Calculated properties

We ran PBE+D3(BJ) on InAs in P4/nmm, #129 and found that its density is 6.723 g/cm³, its mean distance to the nearest neighbour is 2.799 Å, its lattice constant a is 4.600 Å, its lattice constant c is 4.430 Å and its mean distance from the As site to its 4 nearest neighbours is 2.799 Å. Experiment gives InAs (F-43m) a density of 5.672 g/cm³ (single crystal, 293 K).

When Cs2V2O5F2 in C2/c is calculated with r²SCAN, the net magnetic moment is 0.00 μB/atom.

When hexagonal GeSb4Te7 in P-3m1 (-2.4% biaxial strain in the (0001) plane) is calculated with r²SCAN+rVV10, the energy relative to the unstrained cell is 9.695 meV/atom and the mean in-plane stress, positive in tension is -2.082 GPa.

When theta-Ga$_2$Cu in P4/mmm, #123 is calculated with LDA, the density of states within about 0.2 eV of the Fermi level is 0.316 states/eV per atom and the mean Fermi velocity is 11.16 10⁵ m/s.